Simulation summary

When the Nb-H pair (Nb_Hf–H_i) in m-hafnium oxide (net spin 1 μB at charge -1 and 2 μB at charge -2, in a metastable form at charge -1) is calculated with HSE06 (remark: the pair isn't bound at some charges; the host also self-traps holes; such values missed their lab check), the 0 K emission peak width (FWHM) for capture of a VBM hole by the -2 charge state is 0.55 eV.